Simulation summary

| Formula | Space group | System | Method | Theoretical band gap [eV] |
|---|---|---|---|---|
| Sb2AsS2 | C2/m | +4.5% biaxial strain in the (100) plane | MN12-SX | 0.98 |